{"formula": "single N-for-O substitution in an amorphous oxide with cation composition In:Ga:Zn = 2:2:1", "case": "at an O site originally bonded to In at 2.05 Å, In at 2.07 Å, In at 2.14 Å", "xc": "HSE06 (relaxed in HSE06)", "remark": "a learned potential made the glass; not checked against measurements, and a related check on crystals missed; one site in one model", "transition level ε(+1/−1) measured from the VBM [eV]": 1.79}
{"formula": "wurtzite GaN", "sg": "P6₃mc, hexagonal", "case": "pair made of a vacancy on the Ga sublattice and a F atom occupying a N lattice site, net spin 1 μB at charge +2 and 2 μB at charge +1", "xc": "r²SCAN", "remark": "the spin is unsure; may be a broken-symmetry spin state; one charge would lose its carrier to a band; this method missed its lab check", "transition level ε(+2/+1) measured from the VBM [eV]": -0.11, "transition level ε(+2/+1) measured down from the CBM [eV]": 2.48}
{"formula": "In4AsP3", "sg": "P-43m", "case": "interstitial W, an ordered alloy", "xc": "r2SCAN+rVV10 with HSE06 band edges", "remark": "a lower state may be missing; spin-orbit coupling matters here, and is left out; less sure for a partly filled d or f shell; a charge may not be stable", "transition level ε(+3/+2) measured from the VBM [eV]": 0.35, "transition level ε(+3/+2) measured down from the CBM [eV]": 0.79}
{"formula": "I_N defect in a freestanding h-BN monolayer", "xc": "HSE", "remark": "such values missed their lab check", "transition level ε(+2/+1) measured from the VBM [eV]": -0.55, "charge-state transition energy E(+2/+1) on the absolute vacuum scale [eV]": -7.11, "transition level ε(+1/0) measured from the VBM [eV]": 0.22, "charge-state transition energy E(+1/0) on the absolute vacuum scale [eV]": -6.35, "transition level ε(0/−1) measured from the VBM [eV]": 5.23, "charge-state transition energy E(0/-1) on the absolute vacuum scale [eV]": -1.34}
{"formula": "diamond (C)", "case": "S substitutional, in its lowest form at each charge", "xc": "r²SCAN", "transition level ε(+2/+1) measured from the VBM [eV]": 1.86, "pressure coefficient of ε(+2/+1) − EV [meV/GPa]": 3, "pressure coefficient of EC − ε(+2/+1) [meV/GPa]": 3}
{"formula": "ZrO2", "sg": "Pca21", "case": "Cl on O's site, on the 4a site with 3 Zr + 1 O neighbours at a mean 2.23 Å", "xc": "HSE", "remark": "the carriers may be the host's own; may be too deep; a charge may not be stable; the host's gap may be too narrow; this method missed its lab check", "transition level ε(+1/0) measured from the VBM [eV]": 4.97, "transition level ε(+1/0) measured down from the CBM [eV]": 0.56, "transition level ε(0/−1) measured from the VBM [eV]": 4.97, "transition level ε(0/−1) measured down from the CBM [eV]": 0.56}
{"formula": "zincblende Ge₀.₅Si₀.₅", "case": "Ag atom occupying a Si lattice site", "xc": "DD-RSH-CAM", "remark": "less sure for a partly filled d or f shell; a charge may not be stable", "transition level ε(−1/−2) measured from the VBM [eV]": 0.97, "transition level ε(−1/−2) measured down from the CBM [eV]": 0.04}
{"formula": "rutile F₂Mg", "case": "H atom occupying a F lattice site", "xc": "DD-RSH-CAM", "remark": "the host's gap may be too wide", "transition level ε(+2/0) measured from the VBM [eV]": 7.54, "transition level ε(+2/0) measured down from the CBM [eV]": 6.66}
{"formula": "adsorbed H atom adjacent to vanadium substituting for Mo in an isolated 2H-MoTe₂ monolayer", "xc": "HSE", "remark": "the defect holds the carrier little better than the perfect sheet does; the same atoms are lower as another defect; such values missed their lab check", "transition level ε(−1/−2) measured from the VBM [eV]": 1.81, "transition level ε(−1/−2) measured down from the CBM [eV]": -0.24, "charge-state transition energy E(-1/-2) on the absolute vacuum scale [eV]": -3.41}
{"formula": "alpha-Ga₂O₃", "case": "Zr atom occupying a Ga lattice site", "xc": "HSE06 + a hydrogenic model with r2SCAN's band mass", "remark": "less sure for a partly filled d or f shell; the host's gap may be too narrow; this method missed its lab check", "transition level ε(+1/0) measured from the VBM [eV]": 4.62, "transition level ε(+1/0) measured down from the CBM [eV]": 0.02}
{"formula": "N₅Ta₃", "sg": "Cmcm, orthorhombic", "case": "Ru at an interstitial site", "xc": "HSE", "remark": "a lower state may be missing; less sure for a partly filled d or f shell; a charge may not be stable; an unsure finite-size correction; this method missed its lab check", "transition level ε(+5/+4) measured from the VBM [eV]": 0.15, "transition level ε(+5/+4) measured down from the CBM [eV]": 2.12}
{"formula": "hafnon (HfO₄Si)", "case": "Zr atom occupying a Hf lattice site", "xc": "DD-RSH-CAM", "remark": "less sure for a partly filled d or f shell", "transition level ε(0/−1) measured from the VBM [eV]": 7.47, "transition level ε(0/−1) measured down from the CBM [eV]": 1.39}